DFT results

Task: estimate the r2SCAN result for Rb8AuIn11 (space group P63/m, #176).
Answer: formation energy -0.28 eV/atom

Q: What does r2SCAN give for La8BiSe7 (space group Fm-3m, #225)?
A: The formation energy is -2.12 eV/atom.

Task: estimate the r2SCAN result for CrB-type ThPt.
Answer: formation energy -1.31 eV/atom

Q: What does r2SCAN+rVV10 give for Sb4TeSe5 (space group P21/m, #11)?
A: The formation energy is -0.25 eV/atom.

Task: estimate the r2SCAN result for Ra2Sr4Ge3N4 (space group Ccce, #68).
Answer: formation energy -0.69 eV/atom

Q: What does r2SCAN give for defect pyrochlore thallium metaniobate?
A: The formation energy is -2.32 eV/atom.

When MgWO4 (P2/c) is measured, the formation enthalpy is -1533.9 kJ/mol (monoclinic, 298 K).
Q: What does r2SCAN give for wolframite-type magnesium wolframate?
A: The formation energy is -2.65 eV/atom.

Q: What does PBEsol give for Co2Be2B (space group P-3m1, #164)?
A: The formation energy is -0.02 eV/atom.

Task: estimate the r2SCAN result for Sr2Sn2V4WMoO22 (space group P1, #1).
Answer: formation energy -2.46 eV/atom

Q: What does r2SCAN give for Ti3B2N2 (space group R-3m, #166)?
A: The formation energy is -1.55 eV/atom.

Q: What does r2SCAN+rVV10 give for TlCu2VTe4 (space group Cc, #9)?
A: The formation energy is -0.27 eV/atom.

Q: What does r2SCAN give for hafnium oxysulfide (HfOS) (space group P213, #198)?
A: The formation energy is -2.81 eV/atom.

Q: What does r2SCAN give for La2BiTh2SbO2NH (space group Pmm2, #25)?
A: The formation energy is -2.22 eV/atom.

Q: What does r2SCAN give for Ga2Al4O9 (space group P63cm, #185)?
A: The formation energy is -2.79 eV/atom.

Task: estimate the r2SCAN result for Rb2WO2F4 (space group Ama2, #40).
Answer: formation energy -2.89 eV/atom

Task: estimate the rev-vdW-DF2 result for Hg5S4O14 (space group P-1, #2).
Answer: formation energy -0.67 eV/atom

Task: estimate the r2SCAN result for Tl2SbTe (space group P4/mmm, #123).
Answer: formation energy -0.03 eV/atom

Q: What does r2SCAN+rVV10 give for HfZrS6 (space group Pm, #6)?
A: The formation energy is -1.42 eV/atom.

Task: estimate the r2SCAN+rVV10 result for Pd2SnS6 (space group P-3m1, #164).
Answer: formation energy -0.32 eV/atom

Task: estimate the r2SCAN+rVV10 result for MgBeC (space group P4/nmm).
Answer: formation energy 0.03 eV/atom

Q: What does r2SCAN give for Sc4Rh3Ir (space group P4/mmm, #123)?
A: The formation energy is -1.09 eV/atom.

Task: estimate the r2SCAN+U result for MgZnNi3O8 (space group R-3m, #166).
Answer: formation energy -1.24 eV/atom

Task: estimate the r2SCANh result for Hf2(CN2)F6 (space group I222, #23).
Answer: formation energy -2.96 eV/atom

Q: What does r2SCAN give for TaNb5AlSn (space group Pmm2, #25)?
A: The formation energy is -0.20 eV/atom.